La5RuSe4 (lanthanum ruthenium selenide) (I4/m, #87) by vdW-DF-cx (remark: doubtful: it includes the strain energy of another functional's geometry) -> E_f -1.60 eV/atom
Os-Ru-Al compound OsRuAl4 (Pmc21, #26) by HSE06 hybrid DFT -> calculated band-gap energy 0.00 eV
Sc3In3Ga2N8 (scandium indium gallium nitride) (Pm, #6), Al substitutional on In (site 3 of 3), 1 in 6 by r2SCAN+SOC (remark: doubtful: it includes the strain energy of another functional's geometry) -> energy of substitution -2.81 eV
Cu2Sb-type MnAlGe (P4/nmm), Sn substituting for Ge, 1 in 8 by PBEsol+DMFT -> largest lasting magnetic moment of any d shell in the paramagnetic regime 2.198 μB, largest unscreened (instantaneous) d-shell local moment 2.740 μB